compound & space group & method & remark & formation energy [eV per atom] \\
\hline
Sb2GeO5 & Cmc21 & PBEsol & - & -1.51 \\
Ba$_2$InSnAs (barium indium tin arsenide) & P2$_1$/m, no. 11 & r2SCAN & - & -0.93 \\
Ta$_3$Mo$_3$C$_4$N$_2$ & P2, no. 3 & optB88-vdW & doubtful: it includes the strain energy of another functional's geometry & -0.58 \\
SrMgZnSb$_2$O$_8$ & P3, no. 143 & optB88-vdW & doubtful: it includes the strain energy of another functional's geometry & -1.82 \\
Ca-Mg-Ga compound CaMgGa$_3$ & I-4m2, no. 119 & HSE06 & doubtful: it includes the strain energy of another functional's geometry & -0.39 \\
La$_4$Se$_3$S$_5$ & P1, no. 1 & r2SCAN & - & -2.11 \\
Mg$_3$HgSe$_4$ (magnesium mercury selenide) & P-43m, no. 215 & MS2 & doubtful: it includes the strain energy of another functional's geometry & -1.07 \\
NaAuSe$_2$ (sodium gold selenide) & P2$_1$/c, no. 14 & MACE-MPA-0 (machine-learned potential) & - & -0.50 \\
Ag$_8$Ge (silver germanide) & I4/mmm, no. 139 & HSE06 & doubtful: it includes the strain energy of another functional's geometry & 0.05 \\
Bi$_3$As$_5$Te$_6$ & Pm, no. 6 & LDA & - & -0.04 \\
Ru-Pt compound Ru$_4$Pt$_3$ & I4/mmm, no. 139 & HSE06 & doubtful: it includes the strain energy of another functional's geometry & -0.02 \\
Pt$_{16}$BiSb (platinum bismuth antimonide) & C2/m, no. 12 & r2SCAN & - & -0.04 \\
CaRuRhC$_2$ (calcium ruthenium rhodium carbide) & I-4m2, no. 119 & r2SCAN+SOC & - & 0.02 \\
NbNiSi (niobium nickel silicide) & Pnma, no. 62 & SevenNet-l3i5 (machine-learned potential) & - & -0.75 \\
KInCl3 & R-3 & r2SCAN+rVV10 & - & -1.71 \\
VNbO$_4$ (vanadium niobium oxide) & C2/m, no. 12 & GAM & doubtful: it includes the strain energy of another functional's geometry & -2.13 \\